MACE-MPA-0 (machine-learned potential) gives TiHfPbMgO6 [R3m] (remark: doubtful: the cell and its end members may not have kept one structure) an energy of mixing from Pb2HfTiO6 and Mg2HfTiO6 in the R3m structure of -6.059 meV/atom.